Computed values

Y(0001) on TaSi2(0001) (C40 structure) was studied in r2SCAN+rVV10 (remark: this method failed its lab check), where its work of separation equals 3.45 J/m², its work of adhesion (at most twice the metal's surface energy) equals 2.42 J/m² and its contact angle equals 0 degrees.

Within r2SCAN+rVV10, tetragonal PdHg(110) on top of hexagonal Ru(10-10) is found to have a work of separation of 3.00 J/m², a shortest distance across of 2.50 Å and a contact potential of -0.38 eV.

Sn(100) on NaF(001) (rock salt structure) was studied in r2SCAN+rVV10 (remark: this method failed a lab check: a work of adhesion's change between two substrates), where its work of separation equals 0.27 J/m², its work of adhesion (at most twice the metal's surface energy) equals 0.27 J/m² and its contact angle equals 123 degrees.

a film of Pb(001) on Pt2Si(112) was studied in r2SCAN+rVV10, where its work of separation equals 1.67 J/m², its work of adhesion (at most twice the metal's surface energy) equals 0.93 J/m², its contact angle equals 0 degrees and its spacing equals 2.34 Å.

Within r2SCAN+rVV10, tetragonal PbTiO3(100) on top of PbFCl-type LaSF(001) is found to have a work of separation of 1.05 J/m², a shortest distance across of 2.54 Å and an interface dipole of -0.19 eV.

cubic BaZrO3(100) on top of cubic InSb(100) was studied in r2SCAN+rVV10, where its work of separation equals 0.71 J/m², its shortest distance across equals 2.31 Å and its interface dipole equals -1.46 eV.

a film of NiAl(110) on corundum-structured Al2O3(0001) was studied in r2SCAN+rVV10 (remark: this method failed a lab check: a work of adhesion's change between two substrates), where its work of separation equals 1.44 J/m², its work of adhesion (at most twice the metal's surface energy) equals 1.44 J/m² and its contact angle equals 106 degrees.

Within r2SCAN+rVV10, cubic TaC(100) on top of trigonal HfS2(0001) (remark: this method failed a lab check: work of separation) is found to have a work of separation of 0.95 J/m².

Within r2SCAN+rVV10, hexagonal VP(10-10) on top of trigonal Ti2O(10-10) is found to have a work of separation of 4.09 J/m², a shortest distance across of 2.21 Å and a contact potential of 1.21 eV.

Within r2SCAN+rVV10, a film of Ag(111) on Ti-terminated Ti2GaC(0001) is found to have a work of separation of 3.27 J/m², a work of adhesion (at most twice the metal's surface energy) of 2.48 J/m², a contact angle of 0 degrees and a spacing of 2.42 Å.

anti-ThCr2Si2-type Gd2BiO2(001) on top of hexagonal Si3N4(10-10) was studied in r2SCAN+rVV10 (remark: this method failed a lab check: work of separation), where its work of separation equals 2.94 J/m².

cubic MgTe2(110) on top of monoclinic PrCuS2(001) was studied in r2SCAN+rVV10, where its work of separation equals 0.96 J/m², its shortest distance across equals 2.39 Å and its interface dipole equals -0.25 eV.

Within r2SCAN+rVV10, AgMg(110) on ZrC(001) (rock salt structure) is found to have a work of separation of 1.72 J/m², a work of adhesion (at most twice the metal's surface energy) of 1.72 J/m², a contact angle of 54 degrees and a spacing of 2.47 Å.

Within r2SCAN+rVV10, β-W(100) on top of orthorhombic BaPd(010) is found to have a work of separation of 2.16 J/m², a shortest distance across of 2.63 Å and a contact potential of 2.97 eV.

Within r2SCAN+rVV10, monoclinic Al2O3(100) on top of zircon-type NbBO4(110) is found to have a work of separation of 0.67 J/m² and a shortest distance across of 1.94 Å.

orthorhombic AuSn4(010) on top of cubic BaSnO3(100) was studied in r2SCAN+rVV10 (remark: this method failed a lab check: work of separation), where its work of separation equals 0.88 J/m².